A single Hf self-diffusion hop by the vacancy mechanism in Al3Hf in No. 139 (D0_22 (tI8) polymorph, migration path of 3.92 Å, initial-to-final site vector (0, -1, 0) in crystal coordinates) was studied in DFT-r2SCAN (remark: not checked against measurements; may depend on the cell's size; another atom leaves its site on the way), where its energy barrier equals 4.10 eV.